When the gas-phase insertion SiH2I2 + GeH2 → GeH3SiHI2 is calculated with ωB97X-D3(BJ), the reaction entropy at 298 K and 1 bar is -148.2 J/(mol K) and the zero-point contribution to the reaction enthalpy is 12.1 kJ/mol. We ran harmonic transition-state theory on r²SCAN+rVV10//rev-vdW-DF2 on the reaction Ti(N(CH3)2)2Cl2* → Ti(N(CH3)2)Cl2* + N(CH3)2* on Al-terminated γ-TiAl(110) precovered with 7.3 Cl per nm² (lateral cell area: 1.37 nm²) (remark: the same calculation in rev-vdW-DF2 missed its lab check on clean surfaces' barriers; the layer has a lower arrangement that the search missed; the surface itself rearranges; counts from the reactant's rearranged layer; the top may be too high, as its layer is in a higher form than the reactant's; the search may have missed a lower arrangement of the layer; may include a further rebuilding of the surface; the layer is metastable; any barrier to entering the layer is left out; the slab's lower magnetic state isn't used; may be too fast, as any rise to the separated fragments isn't counted) and found that its log10 of the reaction probability per collision from the gas (300 °C, if the layer doesn't block it) is -8.1. We ran r²SCAN+rVV10 on the reaction O-H* + Hf(NEtMe)4 → O-Hf(NEtMe)3* + HNEtMe (first ligand exchange) on OH-functionalized amorphous Ta2O5 (4.7 groups/nm²) (lateral cell size 1.27 nm²) (remark: one patch of a glass that a learned potential made) and found that its highest occupied level of the slab (before the step, relative to vacuum) is -6.64 eV, its lowest unoccupied level of the slab (before the step, relative to vacuum) is -2.91 eV, its highest occupied level of the slab (after the step, with any gaseous product gone, relative to vacuum) is -4.69 eV and its lowest unoccupied level of the slab (after the step, with any gaseous product gone, relative to vacuum) is -3.29 eV. When the gas-phase ligand-exchange reaction Sn(CH3)3Cl + Al(CH3)3 → Sn(CH3)4 + Al(CH3)2Cl is calculated with r²SCAN-D4//ωB97X-D3(BJ) (remark: not checked against measurements), the activation enthalpy at 298 K (from separated reactants, singlet path) is 4.0 kJ/mol. When an O atom (bonded to 1 In, 1 Ga and 1 Zn; to 2 In, 1 Ga and 1 Zn without the defect; 1.80 Å from the defect) at interstitial H (charge -1; as a hydroxyl; nearest metals Ga at 2.4 Å, In at 2.5 Å, Ga at 2.5 Å, Zn at 2.6 Å and Zn at 2.6 Å) in non-crystalline In–Ga–Zn oxide with [In]:[Ga]:[Zn] = 5:1:6 is calculated with r2SCAN (remark: not checked against measurements; a learned potential made the glass; it may ionize in a larger cell; metals trap two of the electrons, and in HSE06 such forms are almost never as stable as charge +1; includes a lasting rearrangement of the glass; without the cell's charged background, about 0.2 eV higher per unit of positive charge; with the core hole its sign may differ), the initial-state O 1s binding-energy shift (relative to its element's mean in the defect-free film) is -0.29 eV and the initial-state O 1s binding-energy shift (relative to the same atom without the defect) is -0.40 eV. When the reaction Si-N + H2S → Si-SH + H-N of one molecule with one Si-N bond in a-Si2N2O (min. found across such bonds) is calculated with r²SCAN on r²SCAN+rVV10 geometries (remark: barely checked against measurements; a learned potential made the glass; probably about 0.2 eV too low, to judge by coupled cluster on molecules; the attacked bond doesn't fully break), the transition-state energy (relative to the free gas and the empty glass) is 1.63 eV. When an oxygen vacancy close to the Si(001)–SiO2 interface in structural model 3 (0.9 Å into the Si from interface 1, total charge +1, reaction: Si-H-Si → Si-Si + H on a nearby anion) is calculated with HISS + transition-state theory with a kT/h prefactor (remark: one path at one site in one model; not checked against measurements), the log10 of the zero-point-corrected forward rate per second (at 125 °C) is -11.9, the log10 of the zero-point-corrected forward rate per second (at 400 °C) is -1.5, the log10 of the zero-point-corrected reverse rate per second (at 125 °C) is 0.2 and the log10 of the zero-point-corrected reverse rate per second (at 400 °C) is 5.6. When gas-phase Al(N(CH3)2)3 + NH2 -> Al(CH3NCH2)(N(CH3)2)2 + NH3 is calculated with ωB97X-D3(BJ), the reaction entropy at 298 K and 1 bar is 20.3 J/(mol K) and the zero-point contribution to the reaction enthalpy is 3.4 kJ/mol. When antisite disorder in Ni3Si (Pm-3m) (long-range order parameter 0.74, where 1 is ordered and 0 random, begun with parallel moments) is calculated with PBEsol, the shortest distance from Si to the nearest Si is 2.46 Å, the shortest distance from Si to the nearest Ni is 2.25 Å and the shortest distance from Ni to the nearest Ni is 2.37 Å. We ran binary-encounter-Bethe (BEB) theory on Hartree-Fock orbitals with an ωB97M-V threshold on gaseous Zn(O2CH)2 (name: bis(formato)zinc) (remark: this method missed its lab check) and found that its peak total electron-impact ionization cross section is 10.9 Å². We ran r²SCAN molecular dynamics on the recoil ejection of CuH from the surface of initially bare Cu(111), then modified (added H: 9.1 per nm²) (kick along the outward normal to the group CuH as a whole with ligands that it shared with its neighbours, which has 9 Cu-Cu, 1 Cu-H and 2 H-Cu bonds to the surface and whose Cu lies 0.93 Å below the highest atom, 0.66 nm² cell at 0 K, one trajectory after a recoil of 5.359 eV, the departing fragment being the kicked atoms with any ligands that hung on them, less any that have broken away) and found that its force pulling the departing fragment back (at 13.99 fs) is 0.82 eV/Å, its force pulling the departing fragment back (at 27.11 fs) is 0.67 eV/Å, its force pulling the departing fragment back (at 40.23 fs) is 1.85 eV/Å, its force pulling the departing fragment back (at 55.63 fs) is 2.17 eV/Å, its force pulling the departing fragment back (at 75.43 fs) is 1.92 eV/Å and its force pulling the departing fragment back (at 99.63 fs) is 1.88 eV/Å. We ran r²SCAN+rVV10 on rescaled r²SCAN geometries on the B–vacancy complex in V (Im-3m, cubic) (remark: not checked against measurements; run without spin, though r2SCAN would give the crystal moments) and found that its log10 of the vacancies per host atom needed to trap half of the B (100 °C) is -33.9, its log10 of the vacancies per host atom needed to trap half of the B (400 °C) is -19.0 and its log10 of the vacancies per host atom needed to trap half of the B (800 °C) is -12.1. When an ordered monolayer of the carboxylic acid C8H8O2 (R-COOH → RCOO* + ½ H2, R = benzyl) on bare (110) surface of NiAl (2-molecule cell, 3.46 molecules/nm²) is calculated with r²SCAN+rVV10 on rev-vdW-DF2 geometries (remark: not checked against measurements), the reaction energy per molecule (from the uncoated surface and the gas, negative if favourable) is -1.97 eV and the work function of the uncoated surface is 4.88 eV. We ran B3LYP-D4/C-PCM on the third transition state in the aqueous cleavage of the Si-O bond of Si(NH2)3-OSiH3 (a cluster model of silicon oxynitride) by HF with HCl (3 further explicit waters, etchant at 1 mol/L, its parts already together, associative path; at this point: H transfer) and found that its Si-O distance (bond to the leaving group) is 1.738 Å and its magnitude of the imaginary frequency is 518 cm-1. When a surface Ta atom (bonded to 10 Ta, and to B of the adsorbate; level with the adsorbate-free surface's top heavy atom) beside the adsorbed product of the step BCl3 → BCl2* + Cl* on bare Ta(110) (coverage 0.81 per nm²) is calculated with r²SCAN+rVV10 (remark: the product may have lower forms), the shortest bond length Ta-Ta is 2.80 Å, the longest bond length Ta-Ta is 3.28 Å and the bond length Ta-B (to the adsorbate) is 2.22 Å. We ran all-electron r²SCAN ΔSCF on r²SCAN+rVV10 geometries on an O atom (bonded to N) of gaseous nitrous oxide (N2O) (molecule in vacuo) and found that its core-level O 1s binding-energy shift (relative to O bonded to 2 H in gaseous H2O) is 1.85 eV. When the reaction O-V(NMe2)3* → O-VH(NMe2)2* + MeN=CH2 (β-hydride elimination; following O-H* + V(NMe2)4 → O-V(NMe2)3* + HNMe2; the grafted V is bonded to one O of the surface) on α-cristobalite SiO2(101) terminated by 4.9 non-geminal single silanol groups per nm² (lateral cell area of 1.63 nm²) is calculated with rev-vdW-DF2//r²SCAN+rVV10 (remark: not checked against measurements; the reference surface isn't in its lowest form), the desorption energy of the gaseous product is 0.81 eV. We ran rev-vdW-DF2//r²SCAN+rVV10 on the etch step CH3F(g) → CH3 (on 1 O) + F (on 2 Ga), with the surface's Ga-O parted (CH3F breaking its C-F bond) on unpassivated β-Ga2O3 (010) surface (1.37 nm² slab model) (remark: not checked against measurements; the surface is metastable, as it has a lower form) and found that its activation barrier (from the adsorbed state) is 1.36 eV, its transition-state energy (relative to the separated reactants) is 0.66 eV and its reverse barrier is 2.54 eV. When Ti(CH3)Cl3 adsorbed on Al-terminated Al3Ti(110) precovered with 10.0 Cl per nm² (lateral cell area: 1.4 nm²) is calculated with rev-vdW-DF2 (remark: the surface itself rearranges; an adsorbed state may be short-lived; the layer has a lower arrangement that the search missed; may include a further rebuilding of the surface), the Ti-C bond length within the adsorbate is 2.04 Å, the C-H bond length within the adsorbate is 1.10 Å and the Ti-Cl bond length within the adsorbate is 2.20 Å. We ran LAK on r²SCAN geometries on P-4m2 InAlP2 doped with 1.4×10^21 cm^-3 C on P sites (6.25% substitution) (ordered alloy, neutral dopants in a periodic supercell, undoped r2SCAN lattice parameters, without SOC) (remark: not checked against measurements) and found that its shift on doping of the lowest level into which the conduction band edge splits is 0.033 eV, its spectral weight of the lowest level into which the conduction band edge splits is 82 %, its shift on doping of the second-lowest level into which the conduction band edge splits is 0.487 eV and its spectral weight of the second-lowest level into which the conduction band edge splits is 11 %. We ran HSE06 on r²SCAN+rVV10 geometries on polar orthorhombic (Pca21) ZrO2 with La on 6.25% of the cation sites and compensating vacancies on 1.56% of the O sites (film orientation (001), biaxial strain +2%, one Zr30La2O63 SQS, switching path: uniform, via Pbcm, oxygen through the cation planes) and found that its calculated band gap (at the transition state) is 4.6 eV. We ran DD-PBE0 on HSE06 geometries on an oxygen–silicon divacancy (VO–VSi) in ZrSiO4 (I41/amd, tetragonal) (charge -1, spin 1/2, about C1 symmetry, nucleus: Zr with 8 O at 2.07 to 2.28 Å, 2.07 Å from the atom with the most spin) (remark: this charge is never the stable one) and found that its quadrupole coupling eQVzz/h of ⁹¹Zr is -28.1 MHz and its net spin on the atom (in its Voronoi cell) is -0.005 electrons. We ran harmonic transition-state theory on rev-vdW-DF2 on the reaction Ru(tmm)(CO)3* → Ru(tmm)(CO)2* + CO* on Ru(10-15) precovered with 11.8 H per nm² (1.69 nm² cell, tmm: trimethylenemethane) (remark: this method missed its lab check on clean surfaces' barriers; may be too fast, as any rise to the separated fragments isn't counted) and found that its log10 of the reaction probability per collision from the gas (300 °C, if the layer doesn't block it) is 0.0. When a Zn atom (neighbours O at 1.88, 1.97, 2.01 and 2.09 Å; nearest metal Zn at 2.83 Å) in amorphous In-Ga-Zn oxide (In:Ga:Zn = 1:4:1) (defect-free, quenched sample 4) is calculated with r²SCAN ΔSCF (remark: not checked against measurements; a learned potential made the glass), the core-level Zn 2p binding-energy shift (relative to its element's mean in the defect-free film) is -0.10 eV. We ran HSE06 on a C substitutional on La (CLa) in hexagonal La2O3 (P-3m1, trigonal) (spin state with total moment 1 μB for defect charge -2 and 2 μB for defect charge -3, metastable form of the defect at charge -3) (remark: it has rearranged away from the named sites; one charge is never the lowest (negative U); the same atoms are lower as another defect; the host also self-traps holes; such values missed their lab check) and found that its emission width at 0 K (hole capture at charge -3) is 0.44 eV. We ran binary-encounter-Bethe (BEB) theory on G0W0 levels//ωB97X-D3(BJ) on gaseous RuF2(OH) (name: difluoro(hydroxo)ruthenium) (remark: not checked against measurements) and found that its total electron-impact ionization cross section at 12 eV is 0.135 Å², its total electron-impact ionization cross section at 15 eV is 0.798 Å², its total electron-impact ionization cross section at 20 eV is 2.69 Å², its total electron-impact ionization cross section at 30 eV is 5.59 Å², its total electron-impact ionization cross section at 50 eV is 8.38 Å² and its total electron-impact ionization cross section at 70 eV is 9.43 Å². We ran HISS + one-dimensional multiphonon theory with HSE06 coupling on the F–F complex (F_O–F_i) in InGaZnO4 (P2/m, monoclinic) (cation-ordered model, O sublattice site surrounded by 2 Ga + 2 Zn at 1.99 Å on average, spin moment 2 μB at charge +2 and 1 μB at charge +1, higher-energy local minimum at charge +1) (remark: from an extrapolated curve; other routes probably dominate; such values missed their lab check badly, and real capture can be far faster) and found that its direct multiphonon capture cross-section at 300 K (electron capture at charge +2) is 6.9e-24 cm². We ran optB88-vdW//rev-vdW-DF2 on the reaction Si3H8* → SiH3SiHSiH3* + H* on Si-terminated CoSi2(111) precovered with 2.7 Me-amd per nm² (1.49 nm² cell, Me-amd: N,N'-dimethylacetamidinate) (remark: the same calculation in rev-vdW-DF2 missed its lab check on clean surfaces' barriers; the layer has a lower arrangement that the search missed; the surface itself rearranges; the layer rearranges into a higher form than its reference, and a lower one may exist) and found that its activation barrier from the adsorbed reactant is 0.64 eV and its energy of the transition state relative to the gas-phase reactant is -0.04 eV. When a Nb substitutional on Si (NbSi) in zincblende Si0.5Ge0.5 (an ordered alloy, charge -1, spin 1, about Td symmetry, nucleus: Nb with 4 Ge at 2.53 Å, part of the defect and with the most spin) is calculated with PBEsol on HSE06 geometries, the net spin on the atom (in its Voronoi cell) is 1.316 electrons. When an ordered monolayer of the carboxylic acid C5H10O2 (R-COOH → RCOO* + ½ H2, R = butyl) on clean titanium (0001) surface (2-molecule cell, 3.85 molecules/nm²) is calculated with r²SCAN+rVV10 on rev-vdW-DF2 geometries (remark: this kind of calculation missed its lab check; r2SCAN+rVV10's magnetism here may be an artefact; such changes were mostly too negative; a carboxylate has bent over, and binds through its carbon too; without spin, though the layer may be magnetic), the change in work function on coating is -1.78 eV. We ran rev-vdW-DF2 on the H2O* + I* -> HI* + OH* step on the Si-terminated Mo5Si3(110) slab (remark: this method missed its lab check) and found that its activation barrier from the separately adsorbed reactants is 1.09 eV. When the Zn–vacancy complex (ZnGa–VGa) in zincblende GaAs (F-43m, cubic) (net spin moment: 2 μB for charge 0, 1 μB for charge -1) is calculated with HISS (remark: the same atoms are lower as another defect; it has rearranged away from the named sites), the mass-weighted displacement ΔQ between the charge states (0/-1) is 14.28 amu^½ Å and the largest displacement of an atom between the charge states (0/-1) is 1.40 Å.